Within HSE06, a neutral titanium-on-niobium antisite defect (Ti_Nb) in TiNbGaC in P-6m2 (32-atom supercell, referenced to the pure elements) (remark: doubtful: it includes the strain energy of another functional's geometry) is found to have a defect formation enthalpy ΔHf of -0.36 eV.
A tantalum substitutional on bismuth (Ta_Bi) in rhombohedral bismuth ferrite (substituted fraction x = 1/8) was studied in optB88-vdW (remark: doubtful: it includes the strain energy of another functional's geometry), where its substitution energy equals -3.73 eV.
Within r2SCAN, a (1 1 0)-oriented surface of MnRhCoZn in F-43m (8.2-Å-thick slab) (remark: doubtful) is found to have a WF of 4.45 eV.
Within PBEsol+DMFT, MgLaNi₂P₂ in P-3m1 is found to have a computed bandgap energy of 0.00 eV.